Simulation summary

## association complex formed by TaHI4 and BH3 in the gas phase before they exchange ligands to yield TaH2I3 and BH2I, singlet
ωB97M-V//ωB97X-D3(BJ) results
remark: not checked against measurements
H_rel (298 K, separated reactants as zero): -133.5 kJ mol⁻¹

## intermediate of the gas-phase silylation Rh(Me-amd)(CO)2 + Si2H6 → Rh(SiH3)(CO)2 + SiH3N(C(CH3)(NCH3))(CH3), singlet, whose only reacting bonds are the old Rh-N and the new Rh-Si; Me-amd: N,N'-dimethylacetamidinate
PBE0-D3(BJ)//ωB97X-D3(BJ) results
remark: not checked against measurements
H_rel (298 K, separated reactants as zero): -57.2 kJ mol⁻¹

## intermediate formed when IrF6 undergoes gas-phase ligand exchange with In(CH3)3 to yield Ir(CH3)F5 and In(CH3)2F, quartet, whose only reacting bonds are the old Ir-F and the new In-F
PW6B95-D3(BJ)//ωB97X-D3(BJ) results
remark: not checked against measurements; strong spin-orbit coupling is left out
H_rel (298 K, separated reactants as zero): -202.7 kJ mol⁻¹

## an intermediate of the gas-phase ligand exchange SnCl2 + AlH(CH3)2 → SnHCl + Al(CH3)2Cl, singlet, with both the old and the new bonds
ωB97M-V//ωB97X-D3(BJ) results
remark: not checked against measurements
H_rel (298 K, separated reactants as zero): -136.3 kJ mol⁻¹

## reactant complex of the gas-phase oxidative addition Cu(hfac) + HI → CuH(hfac)I, singlet; hfac: hexafluoroacetylacetonate
ωB97M-V//ωB97X-D3(BJ) results
remark: not checked against measurements
H_rel (298 K, separated reactants as zero): -75.6 kJ mol⁻¹

## reactant-side complex in the gas-phase protolytic ligand exchange ScBr3 + CH3CH(CH3)OH → Sc(CH3CH(CH3)O)Br2 + HBr, singlet
PBE0-D3(BJ)//ωB97X-D3(BJ) results
remark: not checked against measurements
H_rel (298 K, separated reactants as zero): -151.7 kJ mol⁻¹

## gas-phase adduct of In(CH3)(NH2)2 with NH3 preceding protonolysis to In(NH2)3 and CH4, singlet
ωB97M-V//ωB97X-D3(BJ) results
remark: not checked against measurements
H_rel (298 K, separated reactants as zero): -64.3 kJ mol⁻¹

## association complex formed by GeH2Cl2 and AlH3 in the gas phase before they exchange ligands to yield GeH3Cl and AlH2Cl, singlet
PBE0-D3(BJ)//ωB97X-D3(BJ) results
remark: not checked against measurements
H_rel (298 K, separated reactants as zero): -46.6 kJ mol⁻¹

## the product complex of the gas-phase ligand exchange Ir(hfac)(CO)2 + Zn(C2H5)2 → Ir(C2H5)(CO)2 + Zn(C2H5)(hfac), singlet; hfac: hexafluoroacetylacetonate
r2SCAN-D4//ωB97X-D3(BJ) results
remark: not checked against measurements
H_rel (298 K, separated reactants as zero): -66.1 kJ mol⁻¹

## intermediate of the gas-phase ligand exchange MoCp2Cl2 + AlCl3 → MoCpCl3 + AlCpCl2, singlet, with both the old and the new bonds
PW6B95-D3(BJ)//ωB97X-D3(BJ) results
remark: not checked against measurements; spin-contaminated
H_rel (298 K, separated reactants as zero): 40.5 kJ mol⁻¹

## product complex of the gas-phase ligand exchange RuF5 + SiH3N(CH3)2 → Ru(N(CH3)2)F4 + SiH3F, quartet
ωB97M-V//ωB97X-D3(BJ) results
remark: not checked against measurements
H_rel (298 K, separated reactants as zero): -256.1 kJ mol⁻¹

## gas-phase adduct of InClI2 with HI preceding protonolysis to InI3 and HCl, singlet
PBE0-D3(BJ)//ωB97X-D3(BJ) results
remark: not checked against measurements
H_rel (298 K, separated reactants as zero): -27.8 kJ mol⁻¹

## precursor complex for the gas-phase SnCl2 + SiHCl → Sn(SiHCl2)Cl insertion, singlet
ωB97M-V//ωB97X-D3(BJ) results
remark: not checked against measurements
H_rel (298 K, separated reactants as zero): -108.6 kJ mol⁻¹

## product complex of the gas-phase ligand exchange Cu(acac)2 + Si2H6 → CuH(acac) + CH3C(O)CHC(CH3)OSiH2SiH3, doublet; acac: acetylacetonate
ωB97M-V//ωB97X-D3(BJ) results
remark: not checked against measurements
H_rel (298 K, separated reactants as zero): 50.1 kJ mol⁻¹

## reactant-side complex (gas-phase oxidative addition, NiCl2 + SiHCl3 → NiH(SiCl3)Cl2), triplet
r2SCAN-D4//ωB97X-D3(BJ) results
remark: not checked against measurements
H_rel (298 K, separated reactants as zero): -30.0 kJ mol⁻¹

## pre-reaction complex of the gas-phase silylation NiCl2 + Si2Cl6 → Ni(SiCl3)Cl + SiCl4, triplet
r2SCAN-D4//ωB97X-D3(BJ) results
remark: not checked against measurements
H_rel (298 K, separated reactants as zero): -29.5 kJ mol⁻¹

## Ga(C2H4)(C2H5)2···NH3 product complex formed by gas-phase abstraction from Ga(C2H5)3 by NH2, doublet
ωB97M-V//ωB97X-D3(BJ) results
remark: not checked against measurements
H_rel (298 K, separated reactants as zero): -126.7 kJ mol⁻¹

## gas-phase adduct of WOCl4 with CH3CH2OH preceding protonolysis to WO(CH3CH2O)Cl3 and HCl, singlet
PBE0-D3(BJ)//ωB97X-D3(BJ) results
remark: not checked against measurements
H_rel (298 K, separated reactants as zero): -70.8 kJ mol⁻¹

## product complex of the gas-phase abstraction Ru(C2H5)Cp(CO)2 + O → Ru(C2H4)Cp(CO)2 + OH, triplet
ωB97M-V//ωB97X-D3(BJ) results
remark: not checked against measurements
H_rel (298 K, separated reactants as zero): -144.7 kJ mol⁻¹

## intermediate of the gas-phase ligand exchange Hf(N(CH3)2)3Cp + AlH3 → HfH(N(CH3)2)2Cp + AlH2(N(CH3)2), singlet, with both the old and the new bonds
ωB97M-V//ωB97X-D3(BJ) results
remark: not checked against measurements
H_rel (298 K, separated reactants as zero): -163.6 kJ mol⁻¹

## the reactant complex of the gas-phase protolysis Sn(NH2)2Cl2 + NH3 → Sn(NH2)3Cl + HCl, singlet
PW6B95-D3(BJ)//ωB97X-D3(BJ) results
remark: not checked against measurements
H_rel (298 K, separated reactants as zero): -42.6 kJ mol⁻¹

## entrance-channel complex of the gas-phase abstraction Sc(N(CH3)2)3 + NH2 ⟶ Sc(CH3NCH2)(N(CH3)2)2 + NH3, doublet
ωB97M-V//ωB97X-D3(BJ) results
remark: not checked against measurements
H_rel (298 K, separated reactants as zero): -181.3 kJ mol⁻¹

## the reactant complex of the gas-phase protolysis WCl5 + CH3CH2OH → W(CH3CH2O)Cl4 + HCl, doublet
ωB97M-V//ωB97X-D3(BJ) results
remark: not checked against measurements; strong spin-orbit coupling is left out
H_rel (298 K, separated reactants as zero): -87.7 kJ mol⁻¹

## intermediate of the gas-phase ligand exchange Nb(N(CH3)2)5 + Al(CH3)3 → Nb(N(CH3)2)4(CH3) + Al(N(CH3)2)(CH3)2, singlet, with both the old and the new bonds, off the path
ωB97M-V//ωB97X-D3(BJ) results
remark: not checked against measurements
H_rel (298 K, separated reactants as zero): -80.6 kJ mol⁻¹

## reactant complex of the gas-phase abstraction MoHCp(CO)3 + CH3 → MoCp(CO)3 + CH4, doublet
ωB97M-V//ωB97X-D3(BJ) results
remark: not checked against measurements
H_rel (298 K, separated reactants as zero): -3.6 kJ mol⁻¹

## reactant-side complex (gas-phase oxidative addition, NiCl2 + HBr → NiHBrCl2), triplet
PW6B95-D3(BJ)//ωB97X-D3(BJ) results
remark: not checked against measurements
H_rel (298 K, separated reactants as zero): -37.0 kJ mol⁻¹

## gas-phase adduct of MoOCl2F2 with HF preceding protonolysis to MoOClF3 and HCl, singlet
r2SCAN-D4//ωB97X-D3(BJ) results
remark: not checked against measurements
H_rel (298 K, separated reactants as zero): -31.1 kJ mol⁻¹

## gas-phase adduct of SnCl2 with CH3SH preceding protonolysis to Sn(CH3S)Cl and HCl, singlet
PW6B95-D3(BJ)//ωB97X-D3(BJ) results
remark: not checked against measurements
H_rel (298 K, separated reactants as zero): -64.3 kJ mol⁻¹

## product complex of the gas-phase protolysis Rh(EtCp)(chd) + HBr → Rh(chd)Br + EtCpH, singlet; EtCpH: 1-ethylcyclopentadiene, chd: 1,3-cyclohexadiene
PW6B95-D3(BJ)//ωB97X-D3(BJ) results
remark: not checked against measurements
H_rel (298 K, separated reactants as zero): -35.6 kJ mol⁻¹

## reactant complex of the gas-phase oxidative addition Rh(hfac)(CO) + SiH2Cl2 → Rh(SiH2Cl)(hfac)Cl(CO), singlet; hfac: hexafluoroacetylacetonate
PW6B95-D3(BJ)//ωB97X-D3(BJ) results
remark: not checked against measurements
H_rel (298 K, separated reactants as zero): -90.6 kJ mol⁻¹

## the reactant complex of the gas-phase abstraction Nb(N(CH3)2)5 + CH3 → Nb(CH3NCH2)(N(CH3)2)4 + CH4, doublet
ωB97M-V//ωB97X-D3(BJ) results
remark: not checked against measurements
H_rel (298 K, separated reactants as zero): -6.5 kJ mol⁻¹

## the reactant complex of the gas-phase ligand exchange Al(CH3CH(CH3)O)(CH3)2 + SiCl(CH3)3 → Al(CH3)2Cl + Si(CH3)3(OCH(CH3)2), singlet
r2SCAN-D4//ωB97X-D3(BJ) results
remark: not checked against measurements
H_rel (298 K, separated reactants as zero): -39.5 kJ mol⁻¹